Computed values

* tetragonal Au3InY4 in P4/mmm, no. 123: r²SCAN L* 71, colour parameter a* 1, b* (CIELAB color) 2, C*ab 3